## Al3B5Sb8 in Imm2
rev-vdW-DF2 results
electronic DOS in a window of about ±0.4 eV centered on the Fermi energy: 0.260 states/eV per atom